formula & space group & case & theory & remark & result \\
\hline
triclinic Rb₄CuSi₂O₇ & P1̄ & neutral V_Rb defect (11-fold site), 28 atoms per supercell & DD-RSH-CAM & - & M_tot per cell 1 μ_B; largest on-site spin moment 0.797 μ_B \\
monoclinic Ga₆AlInAs₆Sb₂ & Pm & - & vdW-DF3-opt2 & doubtful: it includes the strain energy of another functional's geometry & formation energy -0.24 eV per atom \\
tetragonal BeZnTe₂ & I4̄2d & - & PET-OMAD-S+D3(BJ) (machine-learned potential) & - & elastic modulus C44 42.77 GPa; isotropic Poisson ratio (VRH) 0.268; isotropic aggregate VP 4.235 km/s; transverse wave speed cT in a polycrystalline solid 2.385 km/s; θD from the mean sound velocity 274.1 K \\
monoclinic TiMo₂S₆ & Cm & two-dimensional (2D) nanosheet, 2L & HSE06+D3(BJ) & - & calculated Eg (direct) 0.490 eV \\
trigonal SrSiV₂O₈ (101̄0) & P3̄ & 9.2 Å thick film & HISS & - & calculated band gap 5.37 eV \\
monoclinic PtNi₆Zn₂ (100) & C2/m & 3.8 Å thick film & PBEsol & - & total magnetic moment per atom 0.41 μB per atom \\
monoclinic YSc₄AlN₆ & C2/m & - & HISS & doubtful: the cell's symmetry or starting geometry may have kept it from a lower structure & calculated Eg (direct) 1.863 eV \\
hexagonal RhZn₂Ga & P6₃/mmc & neutral Cᵢ defect, 32 atoms per supercell & HSE06 & - & DOS within ~0.4 eV of EF 0.218 states/eV per atom \\
ScTiSi & P4/nmm & V substituting for Ti, 1 in 8 & AM05 & - & DOS within ~0.4 eV of EF 0.916 states/eV per atom \\
orthorhombic V₃Co₅ & Cmmm & neutral Co_V defect (next to 8 Co and 4 V), 32 atoms per supercell & PBEsol & doubtful & M_tot per cell 0.453 μ_B \\
tetragonal SrCa₄Mg (101) & P4/mmm & 11.6 Å thick film & MGGAC & - & work function 2.87 eV \\
TaTi2NbAl4 & I4/mmm & - & HISS & - & mean atomic volume 16.2 Å3/atom \\
β-NiC₂O₄ & - & Co_Ni defect, 1 out of 4 & HSE06 & not the ground state & calculated max. energy gap near EF 4.333 eV; calculated highest occupied to lowest unoccupied eigenvalue gap 4.333 eV; M_tot per cell 9 μ_B; largest on-site spin moment 2.692 μ_B \\
Mn3FeAu8Zn4 & Pm-3m & - & MS2 & doubtful: it includes the strain energy of another functional's geometry & energy of mixing ΔE_mix (reference states: MnAu₂Zn and FeAu₂Zn, both in space group Fm3̄m) -0.174 meV/atom \\
orthorhombic Sr₂CdAs₂ (100) & Cmc2₁ & 4.4 Å thick film & HSE06 & - & electron affinity χ 2.60 eV \\
ZrFeNi4 & F-43m & - & PET-OMat-S (machine-learned potential) & - & mean atomic volume 12.7 Å3/atom \\
orthorhombic Cd₄PbSn₃S₈ & Pmm2 & - & PBEsol & - & formation energy -0.50 eV per atom \\
hexagonal IrCo (112̄0) & P6̄m2 & 5.3 Å thick film & r2SCAN+rVV10 & - & DOS within ~0.2 eV of EF 1.080 states/eV per atom; spin polarisation near the Fermi level -28.71 %; largest on-site spin moment 2.204 μ_B \\
orthorhombic Cd₂ZnS₂Te & Imm2 & - & HSE12+SOC & - & calculated band gap 1.58 eV \\
monoclinic ordered Hf₀.₇₅Zr₀.₂₅N & C2/c & - & PET-OMat-S (machine-learned potential) & - & θD from the mean sound velocity 486.9 K \\
trigonal Fr₃TeSe & P3 & - & SCAN0 & - & calculated max. energy gap near EF 2.758 eV; calculated highest occupied to lowest unoccupied eigenvalue gap 2.758 eV \\
LaYAu₄ & - & film, in (101) orientation,, approx. thickness 10 Å, Pd instead of the outermost Au & HSE06 & - & calculated band gap 0.00 eV \\
orthorhombic TlCuHfSe₃ & Cmcm & Mg_Cu defect, 1 out of 6 & HSE06 & - & calculated max. energy gap near EF 1.445 eV; calculated highest occupied to lowest unoccupied eigenvalue gap 0.000 eV \\
ZrIr2Si & Cmcm & (001) surface, 13.8 Å film & v2-sregTM & - & DOS within ~0.2 eV of EF 0.670 states/eV per atom \\
triclinic Zn₂Si₃₃C₃₅ & P1 & two dopants in close proximity & HSE06 & doubtful: the run may have ended in a false, metastable or unconverged electronic or spin state & calculated highest occupied to lowest unoccupied eigenvalue gap 0.000 eV \\
AuTlS2 & P4/mbm & (100) surface, 11.1 Å film & MACE-MPA-0 (machine-learned potential) & - & specific surface energy 0.09 J/m² \\
rhombohedral Ag₆Cu (112̄0) & R3̄m & 5.7 Å thick film & r²SCAN & - & work function 4.13 eV \\
tetragonal YSi₃ & I4/mmm & In_Y defect (17-fold site), 1 out of 8 & HSE06 & - & DOS within ~0.4 eV of EF 0.292 states/eV per atom \\
monoclinic CaAg₂Cu₉ & C2/m & neutral Oᵢ defect, pure-element reservoirs, 36-atom supercell & BEEF-vdW & doubtful: it includes the strain energy of another functional's geometry & E_f -0.70 eV \\
tetragonal Ca₂RuIr₃Si₄ & P4̄m2 & - & PBEsol & - & DOS within ~0.4 eV of EF 0.459 states/eV per atom \\
tetragonal Co₃Si & I4/mcm & Zn_Si defect, 1 out of 8 & r²SCAN & doubtful & DOS within ~0.4 eV of EF 0.800 states/eV per atom; spin polarisation near the Fermi level -48.77 %; M_tot per cell 36.42 μ_B; largest on-site spin moment 1.636 μ_B \\
AuCu5 & Cmmm & (100) surface, 5.5 Å film & r2SCAN+SOC & - & work function 4.69 eV \\